NiIr₂Cu₂₁ in P2/m, No. 10; HSE12; atomic volume 12 Å³/atom